First-principles data

## sphalerite-type AlN with Li and Hf occupying 4.17% and 8.33% of the cation sublattice, respectively, stress-free, one quasi-random Al42Hf4Li2N48 cell
HSE06 on r2SCAN+rVV10 geometries results
remark: this method missed its lab check
calculated bandgap (counting any defect levels): 2.63 eV

## vacancy-compensated Lu-doped Pca2₁ Hf0.5Zr0.5O2, Lu on 6.25% of cation sites and vacancies on 1.56% of O sites, (111) film at 0% biaxial strain, one quasi-random Hf15Zr15Lu2O63 cell, lowest unconstrained path found for polarization reversal in 32 formula units
HSE06 on r2SCAN+rVV10 geometries results
calculated bandgap (at the transition state): 5.42 eV

## head-to-tail 90° domain wall on the (011) plane in Pca21 Hf0.5Zr0.5O2, a twin that exchanges b and c, by the operation (a,c,-b), cations ordered in planes that alternate along a
HSE06 on r2SCAN+rVV10 geometries results
remark: not checked against measurements
calculated bandgap (of a single domain, on the supercell's k-mesh): 5.72 eV
calculated bandgap (with the walls, on the supercell's k-mesh): 5.32 eV
valence-band edge shift with respect to the single domain: 0.07 eV
CBO relative to a single domain: -0.33 eV
size of the potential step across the wall: 0.41 eV

## vacancy-compensated La-doped Pca2₁ HfO2, La on 6.25% of cation sites and vacancies on 1.56% of O sites, (001) film at +2% biaxial strain, one quasi-random Hf30La2O63 cell, uniform polarization reversal with oxygen crossing the cation planes, through Pbcm
HSE06 on r2SCAN+rVV10 geometries results
calculated bandgap (at the transition state): 4.80 eV

## lanthanum and niobium co-doped o-HfO2 (Pbcn), dopant contents 6.25% La and 6.25% Nb of cation sites, clamped to the polar phase's (001) plane at 0% biaxial strain, in its own lowest orientation, one quasi-random Hf28La2Nb2O64 cell
GGA-PBEsol results
remark: not checked against measurements
calculated bandgap (counting any defect levels): 3.51 eV

## a bilayer of GaSe-type GaInS2 (S-Ga-In-S from the bottom) on HfSe2 in AbC AccA stacking, sites lettered from the bottom, anions in capitals, strained to a common lattice
HSE06 on r2SCAN+rVV10 geometries results
remark: not checked against measurements
calculated bandgap: 1.20 eV

## AlN with dual cation substitution by Mg (8.33%) and Hf (8.33%) in the layered-hexagonal (h-BN-type) phase, layers held planar, clamped to the wurtzite phase's (0001) plane at +1% biaxial strain, one quasi-random Al40Mg4Hf4N48 cell
HSE06 on r2SCAN+rVV10 geometries results
remark: this method missed its lab check
calculated bandgap (counting any defect levels): 3.09 eV

## Sn-doped polar orthorhombic ZrO2 (Pca2₁) with Sn on 6.25% of cation sites, (111) film at 0% biaxial strain, one quasi-random Zr30Sn2O64 cell
HSE06 on r2SCAN+rVV10 geometries results
remark: not checked against measurements
calculated bandgap (counting any defect levels): 5.30 eV

## polar orthorhombic (Pca21) Hf0.5Zr0.5O2 with La on 3.12% of the cation sites and P on 3.12% of the cation sites, stress-free, one quasi-random Hf15Zr15LaPO64 cell
r2SCAN+rVV10 results
remark: not checked against measurements
calculated bandgap (counting any defect levels): 4.28 eV

## vacancy-compensated La-doped Pca2₁ Hf0.75Zr0.25O2, La on 6.25% of cation sites and vacancies on 1.56% of O sites, stress-free, one quasi-random Hf23Zr7La2O63 cell, lowest unconstrained path found for polarization reversal in 32 formula units
HSE06 on r2SCAN+rVV10 geometries results
calculated bandgap (at the transition state): 5.24 eV

## monoclinic (P21/c) ZrO2 with Ag on 6.25% of the cation sites and compensating vacancies on 4.69% of the O sites, stress-free, one quasi-random Zr30Ag2O61 cell
HSE06 on r2SCAN+rVV10 geometries results
remark: not checked against measurements
calculated bandgap (counting any defect levels): 3.79 eV

## AlN (wurtzite), Zn content 8.33% and Ti content 8.33% of cation sites, (0001) film at +1% biaxial strain, one quasi-random Al40Zn4Ti4N48 cell, uniform polarization reversal through the layered hexagonal structure
HSE06 on r2SCAN+rVV10 geometries results
calculated bandgap (at the transition state): 2.33 eV